Computed values

crystal, symmetry, method, shear modulus [GPa], Young's modulus [GPa], Poisson ratio, density [g/cm³], hydrostatic bulk modulus [GPa], universal anisotropy index
hexagonal IrMgSiZn, #186, DFT (r2SCAN), 77.9, 197, 0.27, 8.32, 134, 0.30
Ni2RuIr, I-4m2, DFT (r2SCAN), 149, 384, 0.29, 14, 298, 0.73
tetragonal B4NiSm, #139, DFT (r2SCAN), 153, 363, 0.19, 6.78, 194, 0.12
orthorhombic ErGe2Pt, #71, DFT (r2SCAN), 55.4, 145, 0.31, 11.1, 126, 0.60
tetragonal ordered Pd3In0.5Ga0.5, #123, DFT (r2SCAN), 36.3, 102, 0.40, 11.1, 168, 4.1
orthorhombic Ta5W, #65, DFT (r2SCAN), 68.4, 186, 0.36, 17.1, 217, 0.04
Ca2RhGe2, C2/m, DFT (r2SCAN), 43.1, 107, 0.24, 5.07, 66.4, 0.36
hexagonal Co3GeTa2, #194, DFT (r2SCAN), 109, 280, 0.29, 13.1, 220, 0.24
monoclinic Br2Ge3La3, #12, r²SCAN+rVV10, 34.2, 86.5, 0.26, 6.05, 60.8, 0.30
orthorhombic Al4BaCo, #51, DFT (r2SCAN), 42.8, 103, 0.20, 4.10, 55.9, 0.63
orthorhombic Na2P2Si, #72, DFT (r2SCAN), 14.8, 38.9, 0.31, 2.08, 34.4, 1.9
tetragonal CuSnV2, #123, DFT (r2SCAN), 42.4, 114, 0.34, 7.72, 119, 36
trigonal As3LaY2, #164, r²SCAN+rVV10, 52.3, 129, 0.23, 5.75, 79.0, 0.62
trigonal Ba3NbO9Ti2, #164, r²SCAN+U, 107, 266, 0.24, 6.27, 172, 0.02
orthorhombic Te5Tm2, #63, r²SCAN+rVV10, 26.2, 67.4, 0.29, 8.06, 49.4, 1.4
monoclinic N2S3Sm4, #12, DFT (r2SCAN), 42.7, 109, 0.27, 5.87, 76.9, 0.63